Computed values

Crystal & Space group & System & Functional & Remark & Result \\
\hline
isolated Ru_ad on Cl:Si(100)-(2×1) (one Si–Cl bond per dimer atom) & - & any adsorbate–surface reaction included & rev-vdW-DF2 & the same calculation in r2SCAN+rVV10 missed its lab check; an atom lies within the surface; it reacts with the surface, and a lower structure may well be missing & atomic binding energy to the surface, referenced to the atom in vacuum (positive if bound) 4.86 eV \\
gaseous TaHF & - & name: fluorohydridotantalum & ωB97M-V//ωB97X-D3(BJ) & a ground state's spin is unsure & spin multiplicity of the ground state 4 \\
Hf₀.₅Zr₀.₅O₂:Ce (3.12 cat%) in the monoclinic P21/c phase & - & zero pressure, one Zr₁₆Hf₁₅CeO₆₄ SQS & DFT (PBEsol) & - & εr^S (static, mean) 19.9; lowest principal static dielectric constant at constant strain 16.4; middle eigenvalue of the static dielectric tensor at fixed strain 20.6; highest principal static relative permittivity at constant strain 22.7 \\
monoclinic InGaZnO₄ (IGZO) & P2/m & vacancy-tungsten pair (V_Ga–W_In), Ga and Zn ordered in rows, charge +2, spin 1, on the In site with 6 O at a mean 2.19 Å, about C1 symmetry, nucleus: Ga with 5 O at 1.82 to 2.16 Å, 2.16 Å from the atom with the most spin & r2SCAN on HSE06 geometries & the isotropic part lacks core polarization; in a test radical the isotropic part was over 25% off the all-electron value & isotropic hyperfine parameter a(⁶⁹Ga) -27.2 MHz; ⁶⁹Ga anisotropic hyperfine parameter b (A∥ = a + 2b) -0.47 MHz \\